The etch step (*O)SiF3 + HF(g) → *OH + SiF4(g) (HF breaking the last Si-O back bond; once the site has reacted with 2 HF) on α-quartz SiO2(10-10) at 7.6 vicinal silanol groups/nm² (1.31 nm² surface cell) was studied in HSE06-D3(BJ)//r2SCAN+rVV10 with a CCSD(T) cluster correction (remark: r2SCAN+rVV10 missed its lab check on barriers), where its reaction barrier measured from the adsorbed initial state equals 1.48 eV, its barrier height relative to the separated reactants equals 0.92 eV and its reverse barrier from the adsorbed products equals 1.41 eV.